Simulation summary

Au2TeS (Cmc21) by HSE06 (remark: doubtful: it relaxed to a cell whose proportions differ from the given one's by over 8%) → density of states within about 0.4 eV of the Fermi level 0.136 states/eV per atom
Ag3SbO4 (P-43n) by PBEsol → density of states within about 0.4 eV of the Fermi level 0.400 states/eV per atom